First-principles data

At the DFT-r2SCAN level, C2HfZr2 (space group R-3m) shows a mass density of 8.29 g cm⁻³, an energy relative to competing phases of 25 meV per atom, a cohesive energy of 7.48 eV per atom and a DOS(E_F) of 0.46 per eV per atom. At the r²SCAN+rVV10 level, a (10-11) slab of AsKSi (space group P6_3mc) (remark: may be polar) shows a surface formation energy of 0.6 J/m2. According to r²SCAN+rVV10, a (013) slab of CsInSb4 (space group Pnma) has a surface formation energy of 0.5 J/m2. At the r²SCANh level, Ba3Nb5O14N (space group Pc) shows a formation enthalpy of -3.0 eV per atom.